First-principles data

crystal & case & theory & remark & result \\
\hline
Dy-doped antipolar orthorhombic Pbca ZrO2 with 6.25% Dy on the cation sites and 1.56% charge-compensating O vacancies on the O sites & stress-free, one quasi-random Zr30Dy2O63 cell & HSE06 on r²SCAN+rVV10 geometries & not checked against measurements; 4f levels left out & calculated band gap (counting any defect levels) 4.92 eV \\
Zn/Mo co-doped tetragonal ZrO2 (P42/nmc) with 3.12% Zn and 3.12% Mo on the cation sites & stress-free, one quasi-random Zr30ZnMoO64 cell & HSE06 & not checked against measurements & calculated band gap (counting any defect levels) 3.84 eV \\
wurtzite Al0.67Sc0.33N doped with O (6.25% of anion sites), charge-compensated by cation vacancies (2.08% of cation sites) & stress-free, one quasi-random Al31Sc16N45O3 cell & r²SCAN & the same calculation in HSE06 missed its lab check & calculated band gap (counting any defect levels) 3.52 eV \\
zinc blende GaN with Sc on 16.7% of the cation sites & stress-free, one quasi-random Ga40Sc8N48 cell & HSE06 on r²SCAN+rVV10 geometries & this method missed its lab check & calculated band gap (counting any defect levels) 3.48 eV \\
anatase cell of 8 TiO2 units with 1 of its titanium atoms replaced by zirconium & (001) film at 0% biaxial strain, space group P-42m & HSE06 on r²SCAN+rVV10 geometries & not checked against measurements & calculated band gap 3.68 eV \\
polar orthorhombic HfO2 with Ce substituting for 6.25% of the cations & (111) film at -1% biaxial strain, one quasi-random Hf30Ce2O64 cell & LDA & not checked against measurements & calculated band gap (counting any defect levels) 2.19 eV \\
Y-doped wurtzite AlN (16.7% of cations replaced), dopants in full columns along [0001] & stress-free, Al40Y8N48 cell & HSE06 & this method missed its lab check & calculated band gap (counting any defect levels) 4.55 eV \\
a (001) superlattice of perovskite SrTiO3 and LaAlO3 & 2 and 2 cation planes in turn, stress-free, space group P4bm & r²SCAN+rVV10 & not checked against measurements & calculated band gap 2.08 eV \\
monolayer MoSSe (Se-Mo-S from bottom to top) on monolayer WSe2 with AbA BcB stacking & sites lettered from the bottom, anions in capitals, strained to a common lattice & HSE06 on r²SCAN+rVV10 geometries & not checked against measurements & calculated band gap 1.66 eV \\
wurtzite Al0.67Sc0.33N with Zn on 8.33% of the cation sites and Ti on 8.33% of the cation sites & stress-free, one quasi-random Al24Sc16Ti4Zn4N48 cell & LDA & the same calculation in HSE06 missed its lab check & calculated band gap (counting any defect levels) 1.71 eV \\
4-layer WSe2 with AbA CaC AbA BcB stacking & sites lettered from the bottom, anions in capitals & LDA & not checked against measurements & calculated band gap 1.01 eV \\
zinc blende AlN with Sc on 20.8% of the cation sites & stress-free, one quasi-random Al38Sc10N48 cell & HSE06 on r²SCAN+rVV10 geometries & this method missed its lab check & calculated band gap (counting any defect levels) 4.22 eV \\